{"formula": "InGaZnO4 in a low-density amorphous state at 5.53 g/cm³", "case": "O atom (bonded to 2 In and 2 Ga at 1.87 to 2.55 Å), sample 1, generated by quenching, no defect introduced", "xc": "HSE06 on r²SCAN geometries", "remark": "such values missed their lab check; a learned potential made the glass; the sign means little, as η is near 1", "quadrupole coupling C_Q of ¹⁷O [MHz]": -2.28}
{"formula": "amorphous indium gallium zinc oxide with an atomic ratio of In:Ga:Zn = 4:1:1", "case": "O atom (bonded to 3 In and 1 Zn; 3.30 Å from the defect) at interstitial H (charge -1; as H on metal; nearest metals In at 1.8 Å, In at 2.0 Å, In at 2.4 Å, In at 3.2 Å and In at 3.6 Å)", "xc": "LAK on r²SCAN geometries", "remark": "such values missed their lab check; a learned potential made the glass; the structure isn't a minimum in HSE06; usually not the lowest form at this charge; includes a lasting rearrangement of the glass", "quadrupole coupling C_Q of ¹⁷O [MHz]": 2.77}
{"formula": "amorphous indium gallium zinc oxide with an atomic ratio of In:Ga:Zn = 3:1:1", "case": "O atom (bonded to 3 In and 1 Ga at 1.87 to 2.20 Å), sample 2, generated by quenching, no defect introduced", "xc": "HSE06 on r²SCAN geometries", "remark": "such values missed their lab check; a learned potential made the glass", "quadrupole coupling C_Q of ¹⁷O [MHz]": 2.56}
{"formula": "glassy Ga2O3", "case": "O atom (bonded to 3 Ga at 1.82 to 1.87 Å), sample 1, generated by quenching, no defect introduced", "xc": "HSE06 on r²SCAN geometries", "remark": "such values missed their lab check; a learned potential made the glass", "quadrupole coupling C_Q of ¹⁷O [MHz]": 5.13}
{"formula": "amorphous In-Ga-Zn oxide (In:Ga:Zn = 2:1:1)", "case": "O atom (bonded to 2 In and 1 Zn at 1.93 to 2.07 Å), defect-free, quenched sample 7", "xc": "LAK on r²SCAN geometries", "remark": "such values missed their lab check; a learned potential made the glass", "quadrupole coupling C_Q of ¹⁷O [MHz]": 3.94}
{"formula": "amorphous indium gallium zinc oxide with an atomic ratio of In:Ga:Zn = 4:2:3", "case": "O atom (bonded to 2 In and 2 Zn; 3.43 Å from the defect) at interstitial H (charge -1; as H on metal; nearest metals In at 1.8 Å, Zn at 2.3 Å, In at 2.8 Å, Zn at 3.0 Å and Zn at 3.1 Å)", "xc": "LAK on r²SCAN geometries", "remark": "such values missed their lab check; a learned potential made the glass; usually not the lowest form at this charge", "quadrupole coupling C_Q of ¹⁷O [MHz]": 1.99}